Relaxed structures from a DFT study of interstitial V at the perfect screw dislocation in Si (Fd-3m)

They can include metastable forms and reference structures, such as a clean host or a free molecule. Learned potentials proposed many of the starting structures, and made any amorphous part.

The defect in the dipole's cell (Si576V, charge +2, net moment 3.7 μB), relaxed in r2SCAN:
577
Lattice="20.3435 -18.8596 1.9249 19.8426 18.8596 -1.9245 0 0 15.3992" pbc="T T T"
Si 28.889 9.82 -0.953
Si 13.282 8.967 -0.698
Si 26.655 9.078 -0.732
Si 13.277 6.61 -0.63
Si 15.502 9.77 -0.559
Si 24.411 13.009 -0.576
Si 17.763 5.875 -0.464
Si 24.438 5.928 -0.53
Si 19.981 6.681 -0.45
Si 19.973 9.039 -0.496
Si 22.194 9.844 -0.537
Si 15.504 12.128 -0.531
Si 22.189 12.203 -0.486
Si 17.721 12.931 -0.449
Si 17.791 3.52 -0.319
Si 17.702 15.287 -0.316
Si 19.911 16.104 -0.294
Si 13.569 -0.451 0.05
Si 15.735 0.364 -0.026
Si 39.06 0.387 0.004
Si 19.844 18.456 -0.044
Si 5.593 0.441 0.08
Si 28.768 0.545 0.304
Si 24.641 -3.508 0.398
Si 13.502 -2.81 0.362
Si 5.484 2.785 0.359
Si 34.528 3.475 0.393
Si 26.861 -2.701 0.543
Si 32.308 2.657 0.515
Si 11.316 -3.699 0.645
Si 7.716 3.508 0.609
Si 11.305 -6.017 0.721
Si 7.709 5.881 0.704
Si 29.144 -6.681 0.839
Si 30.013 6.679 0.853
Si 30.02 9.037 0.925
Si 9.053 -6.681 1.045
Si 9.925 9.01 0.969
Si 9.924 6.647 1.05
Si 31.365 -5.93 1.181
Si 27.751 3.688 1.248
Si 27.763 6.007 1.173
Si 12.162 9.748 1.19
Si 25.545 9.851 1.241
Si 31.368 -3.566 1.283
Si 12.202 2.678 1.349
Si 14.407 5.845 1.342
Si 25.544 12.216 1.301
Si 6.761 -2.663 1.378
Si 16.631 6.641 1.436
Si 23.324 6.707 1.407
Si 16.626 8.997 1.382
Si 23.318 9.065 1.372
Si 18.846 9.803 1.429
Si 14.382 12.901 1.385
Si 4.544 -3.486 1.5
Si 33.588 -2.808 1.522
Si 25.568 2.795 1.533
Si 14.422 3.486 1.492
Si 21.104 5.904 1.482
Si 18.839 12.16 1.471
Si 21.056 12.966 1.461
Si 10.283 -0.548 1.604
Si 18.916 2.736 1.64
Si 21.128 3.546 1.62
Si 21.028 15.321 1.604
Si 33.506 -0.462 1.802
Si 23.335 -0.382 1.923
Si 2.192 0.416 1.907
Si 12.403 0.355 1.884
Si 18.99 0.385 1.91
Si 25.499 0.436 1.851
Si 35.719 0.362 1.911
Si 16.782 -0.43 1.957
Si 6.672 -0.339 2.028
Si 19.158 -16.12 2.182
Si 21.369 -15.306 2.203
Si 21.277 -3.54 2.211
Si 16.831 -2.783 2.189
Si 21.348 -12.95 2.336
Si 19.088 -6.699 2.341
Si 14.618 -3.586 2.292
Si 23.487 -2.724 2.258
Si 35.66 2.706 2.267
Si 4.359 3.574 2.285
Si 16.882 -12.218 2.377
Si 23.566 -12.149 2.41
Si 16.875 -9.859 2.427
Si 23.565 -9.79 2.442
Si 19.097 -9.056 2.385
Si 14.631 -5.941 2.423
Si 21.306 -5.895 2.352
Si 14.659 -13.02 2.468
Si 25.789 -6.631 2.514
Si 10.152 -2.77 2.513
Si 12.413 -9.086 2.626
Si 25.784 -8.986 2.579
Si 12.415 -6.737 2.633
Si 28.037 -3.503 2.581
Si 31.155 3.487 2.559
Si 28.025 -5.87 2.701
Si 8.811 2.867 2.656
Si 31.154 5.853 2.699
Si 28.795 0.568 2.806
Si 8.707 0.562 2.932
Si 28.892 9.834 2.903
Si 7.933 -5.864 3.036
Si 11.057 5.846 3.042
Si 32.513 -6.764 3.104
Si 28.911 2.872 3.088
Si 26.663 9.075 3.145
Si 7.944 -3.495 3.155
Si 30.251 -2.796 3.208
Si 11.059 3.48 3.184
Si 13.282 6.628 3.23
Si 26.663 6.716 3.159
Si 13.278 8.989 3.163
Si 24.441 5.932 3.33
Si 15.505 9.769 3.293
Si 22.191 9.837 3.311
Si 15.503 12.123 3.318
Si 24.408 12.999 3.263
Si 34.719 -3.603 3.434
Si 17.756 5.868 3.385
Si 19.976 6.675 3.396
Si 19.97 9.032 3.352
Si 22.187 12.195 3.361
Si 17.718 12.935 3.404
Si 36.927 -2.79 3.55
Si 3.393 -2.718 3.481
Si 15.563 2.699 3.474
Si 17.779 3.511 3.527
Si 24.46 3.577 3.459
Si 17.695 15.292 3.538
Si 22.249 2.768 3.566
Si 19.905 16.106 3.562
Si 26.771 -0.339 3.722
Si 3.237 -0.378 3.823
Si 36.874 -0.437 3.791
Si 15.605 0.357 3.832
Si 22.298 0.417 3.84
Si 32.512 0.365 3.832
Si 39.079 0.385 3.84
Si 19.828 18.456 3.835
Si 13.379 -0.457 3.932
Si 20.107 -0.401 3.864
Si 5.402 0.436 3.899
Si 22.493 -16.094 4.103
Si 18.034 -15.343 4.14
Si 17.952 -3.567 4.128
Si 20.163 -2.754 4.108
Si 30.406 -0.567 4.053
Si 24.636 -3.488 4.242
Si 13.488 -2.801 4.21
Si 5.47 2.795 4.211
Si 18.008 -12.985 4.28
Si 24.686 -12.932 4.337
Si 20.228 -12.179 4.27
Si 20.221 -9.821 4.311
Si 15.755 -6.723 4.335
Si 22.438 -6.658 4.3
Si 17.973 -5.923 4.26
Si 34.525 3.492 4.251
Si 13.54 -12.238 4.439
Si 15.758 -9.081 4.368
Si 22.444 -9.017 4.353
Si 24.661 -5.851 4.395
Si 26.854 -2.665 4.357
Si 32.306 2.685 4.389
Si 26.909 -12.152 4.507
Si 13.539 -9.884 4.504
Si 26.909 -9.798 4.519
Si 11.256 -3.523 4.46
Si 7.656 3.684 4.496
Si 11.265 -5.897 4.557
Si 7.668 6.002 4.569
Si 29.145 -6.693 4.688
Si 30.021 6.657 4.69
Si 29.138 -9.05 4.764
Si 9.927 9.02 4.819
Si 30.02 9.021 4.766
Si 9.049 -6.663 4.904
Si 9.92 6.663 4.895
Si 31.397 -6.035 5.009
Si 27.808 5.887 5.038
Si 31.411 -3.717 5.085
Si 27.819 3.511 5.134
Si 12.156 9.767 5.065
Si 25.531 9.873 5.088
Si 6.771 -2.694 5.198
Si 12.212 2.648 5.227
Si 14.408 5.829 5.192
Si 16.627 8.996 5.234
Si 23.313 9.067 5.223
Si 25.53 12.227 5.153
Si 14.387 12.889 5.24
Si 4.551 -3.503 5.337
Si 14.431 3.467 5.347
Si 21.097 5.907 5.331
Si 16.63 6.637 5.288
Si 23.315 6.709 5.257
Si 18.849 9.801 5.278
Si 18.845 12.159 5.318
Si 21.063 12.97 5.309
Si 33.596 -2.84 5.364
Si 25.588 2.787 5.387
Si 21.04 15.327 5.449
Si 8.688 0.532 5.452
Si 18.908 2.737 5.484
Si 21.119 3.551 5.465
Si 33.662 -0.485 5.658
Si 6.569 -0.371 5.732
Si 18.97 0.384 5.734
Si 25.707 0.445 5.677
Si 16.779 -0.433 5.759
Si 23.477 -0.371 5.77
Si 2.192 0.414 5.808
Si 35.818 0.361 5.776
Si 12.298 0.324 5.878
Si 19.165 -16.124 6.029
Si 21.376 -15.314 6.05
Si 16.824 -2.784 6.029
Si 14.613 -3.592 6.136
Si 21.291 -3.528 6.065
Si 23.507 -2.715 6.116
Si 35.673 2.704 6.11
Si 4.356 3.574 6.142
Si 21.354 -12.957 6.184
Si 16.885 -12.209 6.229
Si 19.1 -9.049 6.237
Si 19.094 -6.692 6.194
Si 21.314 -5.886 6.203
Si 14.663 -13.01 6.328
Si 23.573 -12.155 6.259
Si 16.879 -9.851 6.279
Si 23.566 -9.797 6.291
Si 14.63 -5.946 6.263
Si 12.408 -9.085 6.447
Si 25.793 -9.015 6.422
Si 12.407 -6.728 6.434
Si 25.786 -6.651 6.356
Si 28.003 -3.497 6.399
Si 8.82 2.754 6.362
Si 31.138 3.493 6.432
Si 28.012 -5.867 6.539
Si 10.162 -2.881 6.505
Si 30.367 -0.576 6.586
Si 31.139 5.863 6.558
Si 28.89 9.819 6.744
Si 10.264 -0.576 6.782
Si 7.916 -5.859 6.894
Si 30.252 -2.88 6.921
Si 11.04 5.843 6.884
Si 32.504 -6.738 6.993
Si 7.914 -3.494 7.034
Si 11.028 3.476 7.006
Si 26.654 6.727 6.96
Si 13.283 8.963 7.007
Si 26.656 9.076 6.967
Si 28.942 2.759 7.077
Si 13.277 6.607 7.073
Si 15.504 9.766 7.145
Si 24.412 13.01 7.123
Si 17.763 5.875 7.238
Si 24.439 5.927 7.17
Si 19.981 6.681 7.25
Si 19.974 9.038 7.205
Si 22.195 9.844 7.163
Si 15.506 12.123 7.174
Si 22.189 12.203 7.214
Si 34.719 -3.624 7.278
Si 3.414 -2.72 7.322
Si 15.58 2.705 7.333
Si 24.453 3.571 7.302
Si 17.723 12.928 7.252
Si 36.919 -2.791 7.41
Si 22.24 2.767 7.404
Si 17.79 3.52 7.381
Si 17.704 15.283 7.384
Si 19.913 16.103 7.406
Si 32.415 0.381 7.518
Si 22.294 0.414 7.641
Si 13.568 -0.451 7.749
Si 3.371 -0.376 7.68
Si 20.085 -0.402 7.688
Si 26.702 -0.372 7.728
Si 36.862 -0.441 7.687
Si 15.733 0.363 7.673
Si 39.053 0.385 7.713
Si 19.849 18.455 7.656
Si 5.595 0.442 7.78
Si 22.487 -16.091 7.965
Si 18.041 -15.339 7.987
Si 17.943 -3.562 7.974
Si 20.155 -2.753 7.952
Si 28.838 0.526 7.956
Si 18.013 -12.983 8.128
Si 20.231 -12.179 8.116
Si 22.438 -6.662 8.15
Si 17.966 -5.919 8.109
Si 24.643 -3.505 8.096
Si 13.502 -2.81 8.061
Si 5.485 2.786 8.059
Si 34.535 3.488 8.093
Si 24.688 -12.93 8.196
Si 20.223 -9.822 8.159
Si 15.753 -9.078 8.219
Si 22.444 -9.02 8.2
Si 15.746 -6.72 8.186
Si 24.661 -5.863 8.242
Si 26.865 -2.699 8.238
Si 32.314 2.683 8.225
Si 13.529 -12.222 8.291
Si 11.316 -3.699 8.345
Si 7.717 3.509 8.308
Si 26.904 -12.131 8.405
Si 13.525 -9.858 8.352
Si 26.906 -9.78 8.396
Si 11.306 -6.018 8.419
Si 7.709 5.884 8.403
Si 29.136 -6.675 8.533
Si 30.014 6.679 8.547
Si 29.142 -9.039 8.616
Si 30.02 9.037 8.622
Si 9.053 -6.682 8.744
Si 9.924 6.651 8.749
Si 9.924 9.014 8.668
Si 31.353 -5.921 8.871
Si 27.755 3.681 8.939
Si 27.765 6.003 8.87
Si 12.158 9.76 8.887
Si 25.545 9.851 8.938
Si 31.354 -3.536 8.976
Si 12.202 2.678 9.049
Si 14.408 5.843 9.043
Si 25.544 12.216 9
Si 6.762 -2.662 9.077
Si 16.631 6.642 9.138
Si 23.323 6.707 9.105
Si 16.626 8.999 9.086
Si 23.318 9.066 9.072
Si 18.846 9.803 9.129
Si 14.38 12.909 9.084
Si 4.545 -3.486 9.199
Si 33.599 -2.836 9.2
Si 25.57 2.793 9.232
Si 14.423 3.485 9.192
Si 21.104 5.904 9.181
Si 18.84 12.159 9.172
Si 21.057 12.966 9.161
Si 10.283 -0.548 9.303
Si 18.916 2.735 9.338
Si 21.127 3.546 9.317
Si 21.03 15.321 9.303
V 30.843 -0.63 9.47
Si 33.501 -0.497 9.467
Si 23.347 -0.381 9.621
Si 2.195 0.416 9.605
Si 12.403 0.355 9.584
Si 18.988 0.385 9.606
Si 25.517 0.434 9.552
Si 35.706 0.376 9.623
Si 16.781 -0.43 9.655
Si 6.675 -0.338 9.727
Si 19.154 -16.122 9.885
Si 21.366 -15.307 9.904
Si 21.279 -3.539 9.91
Si 16.831 -2.784 9.888
Si 21.346 -12.951 10.036
Si 19.089 -6.698 10.04
Si 14.618 -3.586 9.991
Si 23.49 -2.724 9.958
Si 35.648 2.719 9.977
Si 4.36 3.575 9.985
Si 16.885 -12.214 10.076
Si 23.565 -12.149 10.11
Si 16.876 -9.856 10.127
Si 23.564 -9.791 10.142
Si 19.098 -9.055 10.084
Si 14.631 -5.941 10.122
Si 21.308 -5.894 10.051
Si 14.66 -13.011 10.169
Si 25.785 -6.631 10.213
Si 10.152 -2.771 10.212
Si 12.413 -9.086 10.325
Si 25.784 -8.987 10.278
Si 12.415 -6.738 10.332
Si 28.021 -3.507 10.276
Si 31.151 3.504 10.263
Si 28.022 -5.874 10.402
Si 8.812 2.868 10.355
Si 31.148 5.866 10.401
Si 8.709 0.563 10.632
Si 28.791 0.572 10.632
Si 28.892 9.833 10.601
Si 7.933 -5.864 10.735
Si 11.058 5.848 10.741
Si 32.507 -6.746 10.8
Si 28.906 2.884 10.789
Si 26.662 9.075 10.843
Si 7.944 -3.495 10.855
Si 30.214 -2.771 10.923
Si 11.059 3.482 10.883
Si 13.282 6.633 10.927
Si 26.662 6.717 10.855
Si 13.277 8.995 10.859
Si 24.439 5.933 11.028
Si 15.503 9.779 10.993
Si 22.191 9.837 11.011
Si 15.498 12.136 11.022
Si 24.408 13 10.962
Si 34.718 -3.593 11.14
Si 17.756 5.867 11.085
Si 19.976 6.675 11.096
Si 19.971 9.032 11.052
Si 22.187 12.196 11.061
Si 17.717 12.938 11.102
Si 36.928 -2.788 11.246
Si 3.395 -2.718 11.18
Si 15.563 2.698 11.173
Si 17.779 3.51 11.226
Si 24.456 3.577 11.156
Si 17.696 15.295 11.238
Si 22.246 2.768 11.262
Si 19.906 16.107 11.26
Si 26.753 -0.36 11.442
Si 3.241 -0.378 11.521
Si 36.876 -0.436 11.492
Si 15.605 0.356 11.531
Si 22.295 0.417 11.532
Si 32.451 0.403 11.54
Si 39.082 0.387 11.533
Si 19.832 18.457 11.529
Si 13.379 -0.458 11.631
Si 20.104 -0.402 11.558
Si 5.405 0.437 11.597
Si 22.494 -16.093 11.803
Si 18.03 -15.344 11.843
Si 17.951 -3.568 11.827
Si 20.163 -2.755 11.806
Si 24.63 -3.494 11.945
Si 13.488 -2.802 11.91
Si 5.472 2.796 11.91
Si 18.005 -12.986 11.981
Si 24.687 -12.931 12.036
Si 20.226 -12.181 11.97
Si 20.22 -9.822 12.011
Si 15.754 -6.723 12.035
Si 22.435 -6.66 12.001
Si 17.973 -5.923 11.96
Si 30.341 -0.488 12.017
Si 34.513 3.499 11.962
Si 13.539 -12.234 12.14
Si 15.758 -9.08 12.068
Si 22.442 -9.02 12.053
Si 24.658 -5.856 12.097
Si 26.852 -2.684 12.07
Si 32.282 2.715 12.105
Si 26.91 -12.15 12.207
Si 13.538 -9.881 12.204
Si 26.91 -9.795 12.219
Si 11.256 -3.523 12.159
Si 7.657 3.685 12.195
Si 11.265 -5.898 12.256
Si 7.669 6.004 12.269
Si 29.144 -6.687 12.39
Si 30.016 6.662 12.394
Si 29.14 -9.046 12.464
Si 9.928 9.024 12.519
Si 30.017 9.024 12.468
Si 9.049 -6.663 12.602
Si 9.921 6.666 12.594
Si 31.391 -6.004 12.7
Si 27.801 5.894 12.737
Si 31.417 -3.675 12.795
Si 27.805 3.519 12.835
Si 12.156 9.779 12.757
Si 25.531 9.873 12.786
Si 6.771 -2.694 12.897
Si 12.212 2.648 12.926
Si 14.408 5.831 12.89
Si 16.626 8.998 12.932
Si 23.313 9.067 12.922
Si 25.53 12.227 12.853
Si 14.381 12.915 12.941
Si 4.551 -3.502 13.037
Si 14.431 3.468 13.046
Si 21.097 5.907 13.03
Si 16.63 6.638 12.987
Si 23.314 6.709 12.956
Si 18.848 9.803 12.977
Si 18.843 12.162 13.017
Si 21.062 12.97 13.009
Si 33.603 -2.803 13.064
Si 25.577 2.786 13.084
Si 21.039 15.328 13.148
Si 8.688 0.532 13.152
Si 18.907 2.736 13.183
Si 21.118 3.551 13.164
Si 6.569 -0.371 13.432
Si 33.651 -0.446 13.353
Si 18.97 0.384 13.432
Si 25.677 0.442 13.378
Si 16.779 -0.433 13.458
Si 23.456 -0.375 13.466
Si 2.195 0.415 13.504
Si 35.819 0.367 13.463
Si 12.299 0.324 13.578
Si 19.165 -16.123 13.729
Si 21.377 -15.314 13.749
Si 16.823 -2.784 13.728
Si 14.613 -3.592 13.836
Si 21.287 -3.531 13.765
Si 23.503 -2.718 13.818
Si 35.675 2.707 13.811
Si 4.357 3.573 13.841
Si 21.353 -12.958 13.884
Si 16.883 -12.209 13.93
Si 19.099 -9.05 13.937
Si 19.092 -6.693 13.894
Si 21.312 -5.888 13.904
Si 14.659 -13.005 14.031
Si 23.572 -12.156 13.959
Si 16.877 -9.851 13.98
Si 23.564 -9.8 13.991
Si 14.63 -5.946 13.963
Si 12.406 -9.084 14.148
Si 25.791 -9.02 14.123
Si 12.406 -6.727 14.134
Si 25.782 -6.658 14.059
Si 28.002 -3.516 14.113
Si 8.82 2.755 14.062
Si 31.117 3.499 14.148
Si 28.008 -5.88 14.248
Si 10.162 -2.881 14.205
Si 31.133 5.866 14.263
Si 10.265 -0.575 14.482
Si 30.383 -0.618 14.489
Si 7.917 -5.859 14.594
Si 11.04 5.844 14.583
Si 32.502 -6.724 14.687
Si 7.914 -3.494 14.733
Si 30.251 -2.924 14.656
Si 11.028 3.477 14.705
Si 26.651 6.73 14.662
Si 28.914 2.761 14.777
Si 34.713 -3.59 14.993
Si 3.413 -2.72 15.022
Si 15.58 2.706 15.032
Si 24.449 3.572 15.003
Si 36.922 -2.783 15.107
Si 22.238 2.767 15.104
Si 32.426 0.334 15.265
Si 22.285 0.414 15.341
Si 3.368 -0.377 15.38
Si 20.08 -0.403 15.388
Si 26.659 -0.377 15.415
Si 36.872 -0.434 15.376
Si 22.489 -16.091 15.663
Si 18.042 -15.336 15.686
Si 17.941 -3.563 15.674
Si 20.153 -2.754 15.653
Si 18.013 -12.982 15.828
Si 20.232 -12.179 15.815
Si 17.965 -5.92 15.809
Si 24.688 -12.931 15.896
Si 20.223 -9.822 15.859
Si 15.752 -9.079 15.919
Si 22.443 -9.021 15.901
Si 15.745 -6.721 15.886
Si 22.436 -6.664 15.85
Si 24.658 -5.866 15.944
Si 13.524 -12.222 15.995
Si 26.904 -12.132 16.105
Si 13.523 -9.859 16.053
Si 26.907 -9.782 16.096
Si 29.142 -9.043 16.317
